formula	space group	system	functional	remark	result
tetragonal PdMnYSi2(100)	I-4m2	6.0 Å slab	PBEsol	-	total magnetic moment per atom 0.64 Bohr magnetons per atom
tetragonal Al4InAu3Ca2	P-4m2	-	PBEsol	-	electronic density of states near the Fermi level (within about 0.4 eV) 0.402 states/eV per atom
cubic WNaCs2F6	Fm-3m	substitutional Ba on the Cs site, sublattice concentration 1/6	r2SCAN+SOC	doubtful: the average over energy may be far from the value at the Fermi level itself, and can even change the other way	electronic density of states near the Fermi level (within about 0.4 eV) 0.562 states/eV per atom
monoclinic GaIn2Sc2N5(110)	C2/m	12.1 Å slab	HSE06	-	E_vac − E_VBM 4.71 eV
monoclinic Ga2Au8Sb(110)	C2/m	11.2 Å slab	rev-vdW-DF2	doubtful: it includes the strain energy of another functional's geometry	specific surface energy 0.72 J/m^2
orthorhombic ordered Ga0.6Al0.4P	Imm2	-	HSE06	-	calculated energy band gap 2.29 eV
orthorhombic TeO2(010)	Fdd2	13.2 Å slab	HSEsol+SOC	-	E_vac − E_VBM 6.81 eV
rhombohedral Ta3ZrBa4O12	R-3m	-	MACE-MPA-0 (machine-learned potential)	-	C44 18.68 GPa; Γ-point frequency of the computational cell's topmost phonon branch 651.5 cm-1; ν_VRH 0.354; polycrystalline longitudinal sound velocity 4.470 km s⁻¹; polycrystalline shear wave velocity 2.127 km s⁻¹; Debye temperature from elastic constants 286.4 K
YbNi4Cd	F-43m	Cu substituting for Ni, 1 in 16	PBEsol	-	ΔE_sub 0.04 eV
cubic CoFeMnTi(110)	F-43m	4.0 Å slab	PBEsol+DMFT	-	max. long-lived d moment (PM state) 3.578 Bohr magnetons; largest instantaneous d-shell magnetic moment 3.724 Bohr magnetons
Rh2ZnGe	P4/mmm	(110) surface, 8.5 Å film	r2SCAN	-	calculated energy band gap 0.00 eV
cubic In2Sc6O	Fm-3m	-	LDA	-	electronic density of states near the Fermi level (within about 0.2 eV) 1.076 states/eV per atom
monoclinic Ga2In2STe5	Cm	neutral Ga vacancy (site 2 of 2), 30 atoms per supercell, pure elements as reference	MACE-MPA-0+D3(BJ) (machine-learned potential)	-	formation energy E_f 1.62 eV
2H-SiC	P63mc	W substituting for Si, 1 in 36	PBEsol	-	net magnetic moment of the simulation cell (spin only) 2 Bohr magnetons; maximum local spin moment 0.769 Bohr magnetons
CsRbPtC2	P3m1	(11-20) surface, 11.0 Å film	HSE12	-	calculated lowest direct band-gap energy E_dir 1.960 eV
LaCoPoO6	P312	neutral O vacancy, 27-atom cell, from the pure elements	r2SCAN	-	formation energy E_f 2.10 eV
Ga2Al3	R-3m	Sn substituting for Al (next to 6 Al and 6 Ga), 1 in 21	HSEsol	-	electronic density of states near the Fermi level (within about 0.4 eV) 0.329 states/eV per atom
monoclinic Au8Ni4Ca	C2/m	-	PBEsol	-	electronic density of states near the Fermi level (within about 0.4 eV) 0.758 states/eV per atom
tetragonal Ag5MgCa4	P4/mmm	substitutional In on the Mg site, sublattice concentration 1/4	r2SCAN	-	electronic density of states near the Fermi level (within about 0.4 eV) 0.529 states/eV per atom
InGa2AlO6	C2/c	(110) surface, 13.0 Å film	PBEsol+D3	-	calculated lowest direct band-gap energy E_dir 2.061 eV
trigonal NbHfCN(11-20)	P3m1	6.2 Å slab	PBEsol	-	electronic density of states near the Fermi level (within about 0.2 eV) 0.612 states/eV per atom
tetragonal GaFeV(110)	I4mm	14.1 Å slab	HSE06	-	WF 4.61 eV
Rh4Ni5	I4/mmm	(100) surface, 7.7 Å film	PBEsol	-	WF 4.51 eV
monoclinic ordered Zr0.5Ti0.5Se2	P2/m	substitutional As on the Se site (next to 1 Ti and 2 Zr), sublattice concentration 1/16	LDA	-	electronic density of states near the Fermi level (within about 0.4 eV) 0.280 states/eV per atom